Simulation summary

formula; system; functional; remark; energy of the transition state relative to the gas-phase reactant [eV]
decomposition of adsorbed Mo(C6H6)(CO)3 to adsorbed Mo(CO)3 and adsorbed C6H6 on Mo(110) with 11.4 preadsorbed O atoms per nm²; supercell area of 1.75 nm²; optB88-vdW//rev-vdW-DF2; "the same calculation in rev-vdW-DF2 missed its lab check on clean surfaces' barriers; the layer has a lower arrangement that the search missed; the surface itself rearranges; the layer rearranges into a higher form than its reference, and a lower one may exist; only an estimate, as no saddle converged"; 0.59